{"compound": "Bi3Sb2Te2", "space_group": "C2/m", "system": "(100) surface, 21.6 Å film", "method": "PBEsol", "work function [eV]": 3.85}
{"compound": "AuSn2", "space_group": "C2/c", "system": "(001) slab, 10.7-Å-thick slab", "method": "r²SCAN", "mean distance to the nearest neighbour [Å]": 2.773, "distance between the film's outermost nuclei [Å]": 9.005, "shortest distance between two atoms [Å]": 2.719}
{"compound": "Ba4Sb3", "space_group": "I-43d", "system": "Sr_{Ba}, 1 out of 16", "method": "LDA", "remark": "doubtful: it includes the strain energy of another functional's geometry", "substitution energy [eV]": 0.07}
{"compound": "V7Ru", "space_group": "I4/mmm", "system": "(100) slab, 10.5-Å-thick slab", "method": "r²SCAN", "mean distance to the nearest neighbour [Å]": 2.499, "distance between the film's outermost nuclei [Å]": 8.404, "shortest distance between two atoms [Å]": 2.444}
{"compound": "HfPdAgIn", "space_group": "F-43m", "system": "(110) surface, 7.0 Å film", "method": "r2SCAN+rVV10", "theoretical band gap [eV]": 0.00}
{"compound": "NiCuF6", "space_group": "R-3", "system": "(11-20) slab, 12.2-Å-thick slab", "method": "HSE06", "remark": "doubtful", "magnetic moment [μB/atom]": 0.23}
{"compound": "Mg2Pd2Ga3", "system": "(001)-oriented slab, slab thickness of about 12 Å, surface indexed in the ordered cell", "method": "SCAN+rVV10", "density of states within about 0.2 eV of the Fermi level [states/eV per atom]": 0.328}
{"compound": "rhombohedral BaBiO3", "space_group": "R-3", "system": "(11-20) surface, 12.4 Å film", "method": "PBEsol", "surface energy [J/m2]": 0.61}
{"compound": "Mg2Pd2Pt4B", "space_group": "I4/mmm", "method": "TASK", "density of states within about 0.4 eV of the Fermi level [states/eV per atom]": 0.445}
{"compound": "kagome iron monogermanide", "system": "Al_{Fe}, 1 out of 18", "method": "HSE06", "density of states within about 0.4 eV of the Fermi level [states/eV per atom]": 0.318, "spin polarisation near the Fermi level [%]": 0.14, "net spin moment of the cell [μB]": 40.43, "largest spin moment on one atom [μB]": 2.698}
{"compound": "Y3Te2S2", "space_group": "C2/m", "system": "(001) slab, 21.5-Å-thick slab", "method": "r²SCAN", "density of states within about 0.2 eV of the Fermi level [states/eV per atom]": 0.270}
{"compound": "YCu3O4", "space_group": "Pm-3n", "system": "neutral O_{i}, 32-atom supercell, referenced to the pure elements", "method": "PBEsol", "formation energy [eV]": 1.29}
{"compound": "Ga5N2As3", "space_group": "C2", "system": "neutral O_{i}, 30-atom simulation cell", "method": "PBEsol", "remark": "doubtful: the average over energy may be far from the value at the Fermi level itself, and can even change the other way", "density of states within about 0.4 eV of the Fermi level [states/eV per atom]": 0.028}
{"compound": "Zr2AuGe2", "space_group": "P4/mbm", "system": "(100) slab, 6.8-Å-thick slab", "method": "HSE06", "density of states within about 0.2 eV of the Fermi level [states/eV per atom]": 0.618}
{"compound": "chalcopyrite CuBSe2", "method": "DD-r2SCANH", "theoretical widest gap near the Fermi level [eV]": 2.419, "theoretical gap between filled and empty levels [eV]": 2.419}
{"compound": "V2ZnN", "space_group": "P63/mmc", "system": "neutral V vacancy, 32-atom cell", "method": "PBEsol", "density of states within about 0.4 eV of the Fermi level [states/eV per atom]": 0.644}
{"compound": "Nb6Ta4MoTi", "space_group": "Imm2", "method": "PBEsol", "volume [Å³/atom]": 17.2}
{"compound": "Sr2RuGa3", "space_group": "P63/mmc", "system": "(10-10) slab, 9.9-Å-thick slab", "method": "r²SCAN", "mean distance to the nearest neighbour [Å]": 2.767, "distance between the film's outermost nuclei [Å]": 8.469, "shortest distance between two atoms [Å]": 2.523}
{"compound": "MgCu2SiS3Se", "space_group": "Cm", "system": "O_{S} (site 1 of 2), 1 out of 15", "method": "MACE-MPA-0+D3(BJ) (machine-learned potential)", "substitution energy [eV]": -1.65}
{"compound": "A15 V3Sb", "system": "As_{Sb}, 1 out of 8", "method": "MS0", "remark": "doubtful: it includes the strain energy of another functional's geometry", "substitution energy [eV]": -0.67}
{"compound": "Pt2Ge", "space_group": "P31m", "system": "Co_{Ge} (site 1 of 2), 1 out of 9", "method": "PBEsol", "density of states within about 0.4 eV of the Fermi level [states/eV per atom]": 0.463, "spin polarisation near the Fermi level [%]": -25.65, "net spin moment of the cell [μB]": 3.319, "largest spin moment on one atom [μB]": 2.003}
{"compound": "MoRuNi", "space_group": "P21/m", "system": "(010) slab, 4.2-Å-thick slab", "method": "HSE06", "work function [eV]": 4.70}
{"compound": "Sc5Rh4Sn", "space_group": "P4/mmm", "system": "(110) slab, 4.4-Å-thick slab", "method": "HSE06", "theoretical band gap [eV]": 0.00}
{"compound": "SrLaAg2Ge2", "space_group": "P-3m1", "system": "(11-20) slab, 9.1-Å-thick slab", "method": "PBEsol", "surface energy [J/m2]": 1.09}
{"compound": "Ca4Ir", "space_group": "I41/amd", "system": "(001) surface, 6.1 Å film", "method": "PBEsol", "surface energy [J/m2]": 0.54}
{"compound": "CoPt5", "space_group": "P-62m", "system": "(10-10) slab, 16.4-Å-thick slab", "method": "WC", "work function [eV]": 5.23}
{"compound": "Mg3Cd2HgS6", "space_group": "P3m1", "system": "Au_{Hg}, 1 out of 4", "method": "PBEsol", "substitution energy [eV]": 1.21}
{"compound": "TiB", "space_group": "Cmcm", "method": "rMS-RPBEl", "remark": "doubtful: it includes the strain energy of another functional's geometry", "formation energy [eV/atom]": -0.85, "expt.": "TiB (Pnma): formation enthalpy -160 kJ/mol (298 K)"}
{"compound": "Hg3ZnS4", "space_group": "P-43m", "system": "neutral V_{S}, 32-atom simulation cell", "method": "r²SCAN", "theoretical widest gap near the Fermi level [eV]": 1.278, "theoretical gap between filled and empty levels [eV]": 1.278}
{"compound": "Y3Pt2Ni", "system": "(110) film, about 12 Å thick ({110} on the underlying cubic axes), with Au for the outermost Pt", "method": "HSE03", "remark": "doubtful", "density of states within about 0.2 eV of the Fermi level [states/eV per atom]": 0.500}
{"compound": "YNbO4", "space_group": "P2/c", "system": "(010) surface, 16.2 Å film", "method": "HSE06", "mean distance to the nearest neighbour [Å]": 1.934, "distance between the film's outermost nuclei [Å]": 15.56, "shortest distance between two atoms [Å]": 1.820}
{"compound": "Li5NBr2", "space_group": "Immm", "system": "(010) slab, 6.0-Å-thick slab", "method": "PBEsol", "surface energy [J/m2]": 0.35}